Calculations on hexagonal ordered BaGe1.5Si0.5 (P-6m2) with HSE yield a mean atomic volume of 27.4 Å3/atom.
With r²SCAN, we obtain for MgAgAs-type TiPtGe ((110) plane strained biaxially by +3%, remaining dimensions unchanged) an E_strained − E_unstrained of 35.00 meV/atom and a mean biaxial stress (tension positive) of 9.920 GPa.